Computed values

When a Ge substitutional on As (9-fold site) in Rh6SrAs4 [P-6m2, no. 187] (sublattice concentration 1/12) is calculated with DFT-HSE06, the N(E) within ~0.4 eV of EF is 0.349 states/eV per atom.
We ran DFT-r2SCAN on Ti5Sb [Cmmm, no. 65] and found that its cell volume per atom is 17.7 Å3/atom.
We ran EV93 on a (110) slab of PdMoTi2 [Fm-3m, no. 225] (6.6 Å thick film) and found that its N(E) within ~0.2 eV of EF is 0.962 states/eV per atom.
We ran DFT-HSE06 on Al5NiPt2Co2 [Amm2, no. 38] and found that its net magnetization is 0.26 μ_B/atom.
When a (100) slab of Mo6WNb2 [C2/m, no. 12] (18.2 Å thick film) is calculated with DFT-HSE06, the N(E) within ~0.2 eV of EF is 0.540 states/eV per atom.
We ran PET-MAD-S 1.6 (machine-learned potential) on Ba6Zn3InGe4 [C2] and found that its ΔHf is -0.60 eV per atom.
When a nanosheet of BiSb2GaSe6 [Cm, no. 8] (3-layer slab) is calculated with BEEF-vdW (remark: doubtful), the E_vac − E_VBM is 5.73 eV.
We ran DFT-PBEsol on neutral N in an interstitial position in PdPt2Fe8Mn [Pm, no. 6] (periodic cell with 24 atoms) (remark: not the ground state) and found that its largest displacement of a host atom is 0.136 Å.
We ran DFT-r2SCAN on an As substitutional on Sb in Pt9Y2Sb [P4/mmm, no. 123] (sublattice concentration 1/4) and found that its a-axis lattice constant is 4.077 Å, its unit-cell parameter c is 12.26 Å, its ⟨d⟩ from the doped site to its 12 NNs is 2.894 Å and its relative change in volume per atom is 0.047 %.
We ran DFT-r2SCAN on a (001) slab of NbSi [P213, no. 198] (5.0 Å thick film) and found that its N(E) within ~0.2 eV of EF is 0.669 states/eV per atom.
When CrWB [Immm, no. 71] is calculated with N12, the N(E) within ~0.4 eV of EF is 0.549 states/eV per atom.
When BiMgS2Br [C2/m, no. 12] is calculated with rMS-RPBEl (remark: doubtful: it includes the strain energy of another functional's geometry), the ΔHf is -0.85 eV per atom.
We ran DFT-HSE06 on CoCrGe [P63/mmc, no. 194] and found that its N(E) within ~0.4 eV of EF is 0.480 states/eV per atom, its spin polarisation of the electronic states near the Fermi level is -13.23 % and its largest local magnetic moment (spin contribution) is 3.365 μ_B.
When a (001) slab of MoSi2-type Al2Os (8.3 Å thick film) is calculated with DFT-PBEsol, the surface energy is 2.17 J m⁻².
We ran DFT-r2SCAN on Mg4Ca4SiGe3 [I4mm, no. 107] and found that its ΔHf is -0.60 eV per atom.
When the (111) surface of L12 Pt3Sn [Pm-3m] (6.9 Å film) is calculated with DFT-r2SCAN, the surface energy is 1.39 J m⁻².